{"compound": "H interstitial in amorphous In-Ga-Zn-O (In:Ga:Zn = 2:1:3)", "system": "162-atom cell, configuration 2, Fermi energy at the conduction band edge, ½H2 reference", "method": "HSE06 hybrid DFT", "remark": "a learned potential made the glass; the activation energy is too high, to judge by measurements", "lowest formation energy plus long-range migration barrier (charge +1) [eV]": -0.06}
{"compound": "amorphous In-Ga-Zn-O (In:Ga:Zn = 1:3:6)", "system": "Zn atom (neighbours O at 1.93, 1.95, 2.01 and 2.07 Å; nearest metal Zn at 3.09 Å; 4.46 Å from the defect) at an O vacancy (charge +1; the missing O was bonded to 1 In, 1 Ga and 2 Zn; nearest metals Ga at 1.8 Å, In at 2.0 Å, Zn at 2.1 Å, Zn at 2.1 Å and Zn at 3.5 Å)", "method": "LAK on r2SCAN geometries", "remark": "not checked against measurements; a learned potential made the glass; the isotropic part lacks core polarization; this form is never the stable one in HSE06", "isotropic ⁶⁷Zn hyperfine coupling [MHz]": 13.3, "principal ⁶⁷Zn hyperfine value (smallest in size) [MHz]": 12.2, "principal ⁶⁷Zn hyperfine value (middle in size) [MHz]": 12.4, "principal ⁶⁷Zn hyperfine value (largest in size) [MHz]": 15.4}